First-principles data

trigonal Eu2H3Cl (space group P-3m1, No. 164) by r2SCAN meta-GGA -> calculated E_g 0.21 eV
orthorhombic ScTeI (space group Pmmn, No. 59) by HSE06 hybrid DFT -> calculated E_g 1.41 eV
hexagonal BaAlBO4 (space group P63, No. 173) by DD-r²SCANH with spin-orbit coupling -> calculated E_g 8.00 eV
orthorhombic BaAuTeF (space group Cmme, No. 67) by DD-r²SCANH with spin-orbit coupling -> calculated E_g 2.57 eV
cubic ordered Ba0.5Sr0.5NbO3 (space group Fm-3m, No. 225) by r2SCAN meta-GGA -> calculated E_g 0.00 eV
tetragonal TaVGe (space group P4/nmm, No. 129) by r2SCAN meta-GGA -> calculated E_g 0.00 eV
RbLuSe2 (space group R-3m) by HSE06 hybrid DFT -> calculated E_g 2.82 eV
triclinic TiBr3 (space group P-1, No. 2) by r²SCAN+rVV10 -> calculated E_g 0.64 eV
orthorhombic Tl2Pt3S4 (space group Immm, No. 71) by r²SCAN+rVV10 -> calculated E_g 0.44 eV
trigonal Cs2LiInF6 (space group P-3m1, No. 164) by HSE06 hybrid DFT -> calculated E_g 7.82 eV
orthorhombic Li3TaS4 (space group Pmn21, No. 31) by r2SCAN meta-GGA -> calculated E_g 3.25 eV
orthorhombic HfV2 (space group Imma, No. 74) by DFT (PBE) -> calculated E_g 0.00 eV [observed: HfV2 (C15 Laves (MgCu2 type), Fd-3m): band gap 0 eV (a metal, no gap)]